First-principles data

TlUTiTe5 [Pmma] by r²SCAN+rVV10 → 3d-projected electron count per Ti site in the occupied bands 2.8, barycentre of the filled part of the Ti 3d band referenced to the Fermi energy -2.21 eV, 5s-projected electron count per Te site in the occupied bands 1.8, barycentre of the filled part of the Te 5s band referenced to the Fermi energy -11.05 eV, 5p-projected electron count per Te site in the occupied bands 4.2, barycentre of the filled part of the Te 5p band referenced to the Fermi energy -2.62 eV
PdPt14Ti [P4/mmm, No. 123] by r2SCAN → interband imaginary permittivity ε″ at 0.5 eV 175, interband imaginary permittivity ε″ at 0.75 eV 101, interband imaginary permittivity ε″ at 1 eV 58, interband imaginary permittivity ε″ at 1.25 eV 42, interband imaginary permittivity ε″ at 1.5 eV 41, interband imaginary permittivity ε″ at 2 eV 28
Sn2(OH)2Cl6·5H2O [C2/c] by r²SCAN + SOC → valence-band spin-splitting energy 0.00 meV, k-linear spin-splitting coefficient of the valence band 0.00 eV Å, conduction-electron spin splitting 0.00 meV, spin-splitting coefficient αCB 0.00 eV Å
AgCl3KLi [P21/m, No. 11] by r²SCAN + SOC → valence-band spin-splitting energy 0.00 meV, k-linear spin-splitting coefficient of the valence band 0.00 eV Å, conduction-electron spin splitting 0.00 meV, spin-splitting coefficient αCB 0.00 eV Å
Ba3Zn2Si4 [C2/m] by r2SCAN (remark: metallic, and in good metals electrons carry most of the heat) → electronic part of the thermal conductivity at 300 K derived from the electrical resistivity via the W–F law 8.6 W m⁻¹ K⁻¹, ratio of bulk modulus to shear modulus 1.28, longitudinal sound velocity vL 4.86 km/s, shear wave velocity 3.01 km/s, average sound speed v_avg 3.31 km/s, Debye temp. 332 K, minimum lattice thermal conductivity 0.69 W m⁻¹ K⁻¹
CdCl2F2Tl2 [I4/mmm, No. 139] by r2SCAN → 6s-projected electron count per Tl site in the occupied bands 1.9, mean energy of the filled thallium 6s states measured from the valence band edge -2.80 eV, 6p-projected electron count per Tl site in the occupied bands 0.5, mean energy of the filled thallium 6p states measured from the valence band edge -2.56 eV, 4d-projected electron count per Cd site in the occupied bands 10, mean energy of the filled cadmium 4d states measured from the valence band edge -6.68 eV
Bi6TaO12 [R-3] by r2SCAN → mean Bader atomic volume of bismuth 18.4 Å^3, mean Bader atomic volume of tantalum 9.2 Å^3, mean Bader atomic volume of oxygen 14.3 Å^3
Au2Ba8CuRh [P2/m, No. 10] by r2SCAN → density of states at the Fermi energy 0.61 per eV per atom
In3La2 [P4/mbm, No. 127] by r2SCAN → real part of the dielectric function at 633 nm -4.7, imaginary permittivity ε″ at 633 nm 24
LiNiSe3U [P21/m, No. 11] by r2SCAN → barycentre of the filled part of the Se 4p band referenced to the Fermi energy -3.12 eV
La2Ni2Te [P-6m2, No. 187] by r²SCAN+rVV10 → interband imaginary permittivity ε″ at 3 eV 13, interband imaginary permittivity ε″ at 5 eV 6.8
CCo2GeSc [Cmcm, No. 63] by r2SCAN → 3d-projected electron count per Sc site in the occupied bands 1.8, barycentre of the filled part of the Sc 3d band referenced to the Fermi energy -2.90 eV, 3d-projected electron count per Co site in the occupied bands 7.9, barycentre of the filled part of the Co 3d band referenced to the Fermi energy -2.37 eV, 4s-projected electron count per Ge site in the occupied bands 1.4, barycentre of the filled part of the Ge 4s band referenced to the Fermi energy -9.79 eV